CsK4BaMg8Ga8(NO)F48·2H2O [P1] was studied in derived from G0W0 from HSE06, where its ΔE_g (G₀W₀ − HSE06) equals 3.98 eV.